First-principles data

Calculations on the (100) surface of Zr3CoBi (space group P21/m) (13.5 Å film) with AM05 yield a density of states within about 0.2 eV of the Fermi energy of 0.963 states/eV per atom.